[DD-RSH-CAM] β-Si3N4 (P63/m), interstitial As (remark: a lower state may be missing; this method missed its lab check): transition level above valence band (-1/-3) = 5.12 eV, transition level below conduction band (-1/-3) = 1.76 eV
[PBEsol at r2SCAN's lattice] α-quartz SiO2 (P3221), Zr on Si's site next to interstitial H, charge -1, C1 symmetry, local vibrational mode: the 2nd highest of 4: harmonic wavenumber (72-site cell, one k-point) = 1437 cm-1
[HSE06 on r2SCAN geometries] amorphous In-Ga-Zn oxide (In:Ga:Zn = 1:1:2), Ga atom (bonded to 4 O; 2.71 Å from the defect) at interstitial H (charge -1; as a hydroxyl; nearest metals Zn at 2.4 Å, Ga at 2.6 Å, Ga at 2.7 Å, Zn at 3.0 Å and Ga at 3.0 Å) (remark: such values missed their lab check; a learned potential made the glass; metals trap two of the electrons, and in HSE06 such forms are almost never as stable as charge +1): quadrupole coupling C_Q of ⁷¹Ga = -11.2 MHz
[PBEsol] substitutional S at the Ni site of the Σ5 (310)[001] symmetric tilt grain boundary in CsCl-type NiAl, one solute atom per 0.78 nm² (remark: not checked against measurements): Rice-Wang change in the work of separation per solute atom (negative if embrittling) (solute at its most stable site on either fracture surface) = -2.50 eV
[r2SCAN+rVV10] free-standing (001) slab of polar orthorhombic (Pca21) HfO2 with 6 cation layers, polar axis c, with 1 × (O replaced by N on the positive face and H⁺ added on the negative face) per 26 Å² cell (remark: not checked against measurements): effective coordination number in cation layer 1 (counted from the polarization's positive face) = 4.8, effective coordination number in cation layer 2 (counted from the polarization's positive face) = 6.7, effective coordination number in cation layer 3 (counted from the polarization's positive face) = 6.7, effective coordination number in cation layer 4 (counted from the polarization's positive face) = 6.8, effective coordination number in cation layer 5 (counted from the polarization's positive face) = 6.7, effective coordination number in cation layer 6 (counted from the polarization's positive face) = 5.8
[RPBE on r2SCAN geometries] Ag_Ti in a-Ti42C17N41, mean over sites (remark: not checked against measurements; a learned potential made the glass): substitution energy (against bulk Ag and bulk Ti) = 4.51 eV
[HSE06 on r2SCAN geometries] amorphous In-Zn oxide (In:Zn = 1:1), O atom (neighbours Zn at 2.00 Å (which has 4 O), Zn at 2.03 Å (4 O), Zn at 2.07 Å (4 O), In at 2.21 Å (6 O); 3.42 Å from the defect) at an O vacancy holding one H (charge +1; as H on metal; the missing O was bonded to 1 In and 3 Zn; nearest metals Zn at 1.9 Å, In at 1.9 Å, Zn at 2.1 Å, Zn at 2.6 Å and Zn at 3.3 Å) (remark: such values missed their lab check; a learned potential made the glass): quadrupole coupling C_Q of ¹⁷O = 2.90 MHz, field-gradient asymmetry η = 0.69
[r2SCAN+rVV10] wurtzite AlN with Zn on 16.7% of the cation sites and Ti on 16.7% of the cation sites, (0001) film at -3% biaxial strain, one quasi-random Al32Zn8Ti8N48 cell, single domain (remark: this method missed its lab check): piezoelectric constant d33,f of a clamped film (along its normal) = 2.29 pm/V
[r2SCAN+rVV10] Sn on O's site in free-standing monolayer SnO (remark: such values missed their lab check): transition level above valence band (-1/-2) = 2.69 eV, transition level below conduction band (-1/-2) = 0.73 eV, transition level relative to the vacuum level (-1/-2) = -3.17 eV
[r2SCAN+rVV10] Cu(110) under 3% of biaxial compression: work function = 4.35 eV
[r2SCAN] Σ7 (321)[-111] symmetric tilt grain boundary in bcc W (remark: this method missed its lab check): grain boundary energy = 2.531 J/m², excess volume per area = 0.29 Å
[a collision-limit estimate on r2SCAN-D4//PBE0-D3(BJ)] gas-phase reaction HfCl3 → HfCl2 + Cl (remark: not checked against measurements): log10 of an upper bound on the high-pressure rate constant in s⁻¹ (200 °C) = -41.5, log10 of an upper bound on the high-pressure rate constant in s⁻¹ (300 °C) = -31.4, log10 of an upper bound on the high-pressure rate constant in s⁻¹ (400 °C) = -24.3
[r2SCAN] amorphous 4:1:1 indium-gallium-zinc oxide, O atom (bonded to 2 In and 1 Zn; 3.11 Å from the defect) at an O vacancy (charge +2; the missing O was bonded to 2 In and 2 Zn; nearest metals In at 2.0 Å, Zn at 2.4 Å, In at 2.7 Å, Zn at 2.8 Å and In at 3.4 Å) (remark: not checked against measurements; a learned potential made the glass; includes a lasting rearrangement of the glass; without the cell's charged background, about 0.2 eV higher per unit of positive charge; with the core hole its sign may differ): initial-state O 1s binding-energy shift (relative to its element's mean in the defect-free film) = 0.54 eV, initial-state O 1s binding-energy shift (relative to the same atom without the defect) = 0.33 eV
[HSE06] interstitial H in a stack of monoclinic HfO2(010) between W(110) electrodes with 5.6 more O per nm², 3.3 Å inside the electrode from interface 1, 9.4×10¹³ per cm² (remark: one site in one model; not checked against measurements): formation energy at the electrode's Fermi level (against H2 molecules) = 0.79 eV
[harmonic transition-state theory on optB88-vdW//rev-vdW-DF2] the reaction RhCp(CO)2* → Rh(cyclo[CCHCHCHCH])(CO)2* + H* on Rh(111) precovered with 5.7 CO per nm², 1.57 nm² cell (remark: the same calculation in rev-vdW-DF2 missed its lab check on clean surfaces' barriers; the barrier may be too high, as the path starts above the reactants' lowest state): log10 of the forward rate constant in s⁻¹ (200 °C) = 3.9, log10 of the forward rate constant in s⁻¹ (300 °C) = 5.4, log10 of the forward rate constant in s⁻¹ (400 °C) = 6.5, log10 of the backward rate constant in s⁻¹ (300 °C, per site at unit coverages) = 2.2, log10 of the reaction probability per collision from the gas (300 °C, if the layer doesn't block it) = 0.0
[r2SCAN on HSE06 geometries] zinc blende SiGe (F-43m, #216), B-for-Si substitution paired with a missing Si atom, an ordered alloy, charge 0, spin 1/2, about Cs symmetry, nucleus: Si with 4 Ge at 2.39 to 2.44 Å, 5.91 Å from the atom with the most spin, mean of 2 alike (remark: the isotropic part lacks core polarization): isotropic ²⁹Si hyperfine coupling a = -19.5 MHz, axial ²⁹Si hyperfine coupling b (A∥ = a + 2b) = -4.36 MHz
[HSE06 on r2SCAN geometries] amorphous InGaZnO4 of low density (5.53 g/cm³), H atom (neighbours In at 1.97 Å (which has 4 O), In at 1.98 Å (5 O), In at 2.40 Å (4 O); nearest O at 2.43 and 2.50 Å) at an O vacancy holding one H (charge 0; as H on metal; the missing O was bonded to 3 In and 1 Zn; nearest metals In at 1.8 Å, Zn at 2.2 Å, In at 2.5 Å, In at 2.7 Å and In at 2.8 Å) (remark: not checked against measurements; a learned potential made the glass; it may ionize in a larger cell; this form is never the stable one in HSE06): isotropic ¹H hyperfine coupling = 57.5 MHz, principal ¹H hyperfine value (smallest in size) = 53.7 MHz, principal ¹H hyperfine value (middle in size) = 54.2 MHz, principal ¹H hyperfine value (largest in size) = 64.5 MHz
[harmonic transition-state theory on RPBE//rev-vdW-DF2] scission of SiFI3* into SiI3* and F* on the (011) face of IrSi terminated by Si (axes b < a < c) (remark: the path may rise further; only an estimate, as no saddle converged): log10 of the backward rate constant in s⁻¹ (300 °C, per site at unit coverages) = -4.8, log10 of the reaction probability per collision from the gas (300 °C) = -11.6
[r2SCAN+rVV10 + harmonic transition-state theory on rescaled rev-vdW-DF2 geometries and vibrations] inward diffusion of O at the Nb(110) surface, 1.6 O atoms/nm², from its most stable site on the surface to that up to 2.15 Å deep: log10 of the rate constant in s⁻¹ (200 °C) = -5.2, log10 of the rate constant in s⁻¹ (300 °C) = -2.0, log10 of the rate constant in s⁻¹ (400 °C) = 0.2
[RPBE//r2SCAN+rVV10] clean Ge(001)-2×1, reaction P (second layer) + Ge (top layer) → P (top layer) + Ge (second layer) (direct exchange between the top two layers; the two bonded atoms swap places directly, with no adatom or vacancy to help), 2.56 nm² cell (remark: not checked against measurements): reaction energy = -0.17 eV, reaction energy (to the product, at the best site found) = -0.21 eV
[LDA on r2SCAN geometries] Ru (P6_3/mmc, #194), slip by 1/3[1-100] on (0001), under 2% tensile biaxial strain in the plane (remark: not checked against measurements): unstable stacking fault energy (relaxed only along the normal) = 1102 mJ/m², fault energy after the whole slip (relaxed only along the normal) = 754 mJ/m²
[HSE06] zinc blende SiC, Cl-for-C substitution: transition level above valence band (+3/+2) = 1.39 eV, transition level below conduction band (+3/+2) = 0.83 eV, transition level above valence band (+2/+1) = 1.73 eV, transition level below conduction band (+2/+1) = 0.50 eV
[CCSD(T)//PBE0-D3(BJ)] the gas-phase reaction Sn(OEt)2 → Sn(OH)(OEt) + C2H4 (remark: not checked against measurements): reaction enthalpy at 298 K = 50.4 kJ/mol
[CCSD(T)//PBE0-D3(BJ)] gas-phase reaction TeH(OEt) → TeH(OH) + C2H4 (remark: not checked against measurements): activation enthalpy at 298 K (one step) = 245.2 kJ/mol
[HSE06] F added to a threefold-coordinated Si atom (bonded to three C) near the interface of SiO2 with the polar surfaces of 4H-SiC, 0.8 Å into the 4H-SiC from interface 1, the Si face, (0001), of 4H-SiC against SiO2 (remark: one site in one model; the site was built around H, so may be tight; a lower structure may be missing; not checked against measurements): passivation reaction energy (negative if exothermic) exchanging atoms with F2 molecules (Fermi level at mid-gap of 4H-SiC) = -4.93 eV, passivation reaction energy (negative if exothermic) from HF, releasing 1/2 H2 (Fermi level at mid-gap of 4H-SiC) = -2.03 eV
[PBEsol ΔSCF on r2SCAN+rVV10 geometries] uncovered (111) face of CoSi2 with a terminal silicon–cobalt–silicon trilayer, surface Co atom (bonded to 7 Si, and to Mg of the adsorbate; 0.6 Å below the adsorbate-free surface's top heavy atom) beside intact adsorbed MgCp2, coverage 0.91 per nm² (remark: its lab check passed, but had no case like this; partly dissociated, with a bond stretched by over 18%): core-level Co 2p3/2 binding-energy shift (relative to the substrate's own line) = -0.03 eV
[CCSD(T)//PBE0-D3(BJ)] the gas-phase reaction AlMe2(OCH2CF3) → AlMe2 + OCH2CF3 (remark: not checked against measurements): bond dissociation enthalpy at 298 K = 512.6 kJ/mol
[RPBE ΔSCF on r2SCAN+rVV10 geometries] clean (111) surface of iridium, Cl atom (in BCl2; bonded to B, and to Ir of the surface) of the adsorbed product of the step BCl3 → BCl2* + Cl*, coverage 0.98 per nm² (remark: its lab check passed, but had no case like this; the product may have lower forms): core-level Cl 2p3/2 binding energy (from the Fermi level, calibrated to one measured line) = 198.68 eV
[r2SCAN+rVV10//rev-vdW-DF2] reaction SiCl* → Cl* + Si* on Si/Ti-terminated Ti5Si3(0001) (remark: not checked against measurements; run without spin, with rev-vdW-DF2's change with spin added; the program warned about an electronic state): reaction energy (each species adsorbed separately) = -1.60 eV
[B2GP-PLYP-D3(BJ)//ωB97X-D3(BJ)] the gas-phase dissociative ionization e⁻ + IrCp(PH3) → Ir(PH3)⁺ + Cp + 2 e⁻ (remark: not checked against measurements): thermochemical threshold energy at 0 K = 10.79 eV
[LC-ωPBE-D3(BJ)/SMD//B3LYP-D4 with no outer waters] reaction [Cu(H2O)6]²⁺ + C2H4N4 ⇌ [Cu(C2H4N4)(H2O)5]²⁺ + H2O in aqueous solution, ligand, in any protonation state: 3-amino-1,2,4-triazole (remark: the same calculation in ωB97M-V/SMD missed its lab check; the method's mean absolute error on like measurements is 8.8 log units): log10 of the binding constant at 25 °C = 7.0
[HSE06 on r2SCAN geometries] R3m InGaZnO4 with 25% of the Zn atoms replaced by Nb (3.1×10²¹ cm⁻³), crystal with Ga and Zn in separate layers, periodic array of neutral dopants, at the undoped r2SCAN lattice, no spin-orbit coupling (remark: not checked against measurements; the valence band edge is ill-defined): shift on doping of the lowest level into which the valence band edge splits (majority spin) = -2.193 eV, spectral weight of the lowest level into which the valence band edge splits (majority spin) = 9 %, shift on doping of the second-lowest level into which the valence band edge splits (majority spin) = -1.021 eV, spectral weight of the second-lowest level into which the valence band edge splits (majority spin) = 26 %, shift on doping of the third-lowest level into which the valence band edge splits (majority spin) = -0.775 eV, spectral weight of the third-lowest level into which the valence band edge splits (majority spin) = 9 %